Calculated properties

When indium aluminum phosphide (In2Al3P5) in I-4m2, tetragonal (under an applied pressure of 2 GPa) is calculated with HSE06 hybrid DFT, the computed smallest direct gap is 2.077 eV.